When (La,Ce):Hf0.5Zr0.5O2, tetragonal P42/nmc, 6.25% La plus 3.12% Ce cation-site substitution with compensating vacancies on 1.56% of O sites (stress-free, one quasi-random Zr15Hf14La2CeO63 cell) is calculated with r2SCAN (remark: not checked against measurements), the orientationally averaged ε∞ is 4.96.
We ran LDA on scandium and fluorine co-doped monoclinic HfO2 (P21/c) with cation-site and anion-site dopant fractions of 12.5% and 6.25% respectively (stress-free, one quasi-random Hf28Sc4O60F4 cell) (remark: not checked against measurements) and found that its orientationally averaged ε∞ is 4.83.
We ran HSE06 on tetragonal (P42/nmc) ZrO2 with Al on 12.5% of the cation sites and compensating vacancies on 3.12% of the O sites, with the dopants filling adjacent cation planes in turn, normal to the polar phase's a axis (stress-free, Zr28Al4O62 cell) (remark: not checked against measurements; the tetragonal cell is distorted, and is tetragonal only on average) and found that its orientationally averaged ε∞ is 4.45.
When P42/nmc Hf0.25Zr0.75O2 containing 3.12% uncompensated V_O per O site (stress-free, one quasi-random Zr24Hf8O62 cell) is calculated with r2SCAN (remark: not checked against measurements), the orientationally averaged ε∞ is 5.42.
When Zr-substituted Pca2₁ HfO2, 25% of cation sites (stress-free, one quasi-random Hf24Zr8O64 cell) is calculated with HSE06 (remark: not checked against measurements), the orientationally averaged ε∞ is 4.49.
When monoclinic (P21/c) Hf0.5Zr0.5O2 with S on 6.25% of the anion sites (stress-free, one quasi-random Hf16Zr16O60S4 cell) is calculated with r2SCAN (remark: not checked against measurements), the orientationally averaged ε∞ is 5.18.
We ran r2SCAN on polar orthorhombic (Pca21) HfO2 (stress-free) (remark: not checked against measurements) and found that its orientationally averaged ε∞ is 4.71.
We ran r2SCAN on monoclinic HfO2 (P21/c), 12.5% Ce on cation sites, with adjacent dopant planes stacked along the polar phase's c axis (stress-free, Hf28Ce4O64 cell) (remark: not checked against measurements) and found that its orientationally averaged ε∞ is 4.81.
When polar orthorhombic (Pca21) Hf0.5Zr0.5O2 with Y on 6.25% of the cation sites and Ta on 6.25% of the cation sites (stress-free, one quasi-random Hf14Zr14Y2Ta2O64 cell) is calculated with LDA (remark: not checked against measurements), the orientationally averaged ε∞ is 5.34.
We ran PBEsol on tetragonal (P42/nmc) Hf0.5Zr0.5O2 with C on 3.12% of the cation sites (stress-free, one quasi-random Zr16Hf15CO64 cell) (remark: not checked against measurements; the tetragonal cell is distorted, and is tetragonal only on average) and found that its orientationally averaged ε∞ is 5.25.
We ran r²SCAN+rVV10 on Sn-doped tetragonal HfO2 (P42/nmc) with 37.5% of the cation sites substituted (stress-free, one quasi-random Hf20Sn12O64 cell) (remark: not checked against measurements; the tetragonal cell is distorted, and is tetragonal only on average) and found that its orientationally averaged ε∞ is 4.60.
When tetragonal (P42/nmc) ZrO2 with Nb on 3.12% of the cation sites and N on 1.56% of the anion sites (stress-free, one quasi-random Zr31NbO63N cell) is calculated with PBEsol (remark: not checked against measurements), the orientationally averaged ε∞ is 5.68.
When La/Cl co-substituted polar orthorhombic ZrO2, La at 3.12% of the cation sublattice and Cl at 1.56% of the anion sublattice (stress-free, one quasi-random Zr31LaO63Cl cell) is calculated with PBEsol (remark: not checked against measurements), the orientationally averaged ε∞ is 5.54.
When Si-substituted Pca2₁ Hf0.5Zr0.5O2, 6.25% of cation sites (stress-free, one quasi-random Hf15Zr15Si2O64 cell) is calculated with r2SCAN (remark: not checked against measurements), the orientationally averaged ε∞ is 4.74.
When Ce-doped tetragonal Hf0.5Zr0.5O2 (P42/nmc) with 12.5% of the cation sites substituted (clamped to the polar phase's (111) plane at 0% biaxial strain, in its own lowest orientation, one quasi-random Hf14Zr14Ce4O64 cell) is calculated with r²SCAN+rVV10 (remark: not checked against measurements; the tetragonal cell is distorted, and is tetragonal only on average), the orientationally averaged ε∞ is 5.20.
When polar o-HfO2 with 6.25% of the cations replaced by In and 1.56% of the O sites left vacant as compensation (stress-free, one quasi-random Hf30In2O63 cell) is calculated with r²SCAN+rVV10 (remark: not checked against measurements), the orientationally averaged ε∞ is 4.69.
We ran r²SCAN+rVV10 on zinc-doped tetragonal ZrO2 (space group P42/nmc) with Zn on 3.12% of its cation sites and compensating vacancies on 1.56% of its O sites (clamped to the polar phase's (111) plane at 0% biaxial strain, in its own lowest orientation, one quasi-random Zr31ZnO63 cell) (remark: not checked against measurements) and found that its orientationally averaged ε∞ is 5.05.
When polar o-HfO2 with 9.38% of the cations replaced by Pb and 4.69% of the O sites left vacant as compensation (stress-free, one quasi-random Hf29Pb3O61 cell) is calculated with r²SCAN+rVV10 (remark: not checked against measurements), the orientationally averaged ε∞ is 4.91.
We ran HSE06 on vacancy-compensated monoclinic P21/c HfO2 (6.25 cation% Al, 1.56% of O sites vacant) with the dopants in successively filled adjacent cation layers perpendicular to [010] of the polar phase (stress-free, Hf30Al2O63 cell) (remark: not checked against measurements) and found that its orientationally averaged ε∞ is 4.17.
We ran r²SCAN+rVV10 on C-substituted Pca2₁ Hf0.5Zr0.5O2, 12.5% of cation sites (stress-free, one quasi-random Hf14Zr14C4O64 cell) (remark: not checked against measurements) and found that its orientationally averaged ε∞ is 4.57.
We ran HSE06 on tetragonal (P42/nmc) HfO2 with V on 3.12% of the cation sites and N on 1.56% of the anion sites (stress-free, one quasi-random Hf31VO63N cell) (remark: not checked against measurements; the tetragonal cell is distorted, and is tetragonal only on average) and found that its orientationally averaged ε∞ is 4.48.
We ran LDA on ZrO2:Ge (3.12 cat%) in the monoclinic P21/c phase (stress-free, one quasi-random Zr31GeO64 cell) (remark: not checked against measurements) and found that its orientationally averaged ε∞ is 5.28.
We ran r2SCAN on scandium-doped tetragonal HfO2 (space group P42/nmc) with Sc on 6.25% of its cation sites and compensating vacancies on 1.56% of its O sites (clamped to the polar phase's (111) plane at -1% biaxial strain, in its own lowest orientation, one quasi-random Hf30Sc2O63 cell) (remark: not checked against measurements; the tetragonal cell is distorted, and is tetragonal only on average) and found that its orientationally averaged ε∞ is 4.68.
When (Y,Ti):HfO2, tetragonal P42/nmc, 6.25% Y plus 3.12% Ti cation-site substitution with compensating vacancies on 1.56% of O sites (stress-free, one quasi-random Hf29Y2TiO63 cell) is calculated with r2SCAN (remark: not checked against measurements), the orientationally averaged ε∞ is 4.71.